Computed values

ordered Si₀.₅Ge₀.₅ (space group Pmmn), Al-for-Si substitution (Al_Si), on 1 of 16 sublattice sites | DFT (r2SCAN) | substitutional energy 0.50 eV
Sc3Pt2Al (space group C2/m), Ga substituting for Al, 1 in 6 | hybrid DFT (HSE06) | substitutional energy -0.23 eV
FeCrAs (space group P6̄2m), W-for-Cr substitution (W_Cr), on 1 of 9 sublattice sites | hybrid DFT (HSE06) (remark: not the ground state; doubtful: it includes the strain energy of another functional's geometry) | substitutional energy 0.29 eV
Mg2ZrPt9 (space group P4/mmm), Pd substituting for Pt (site 1 of 4), 1 in 18 | DFT (r2SCAN) | substitutional energy 0.27 eV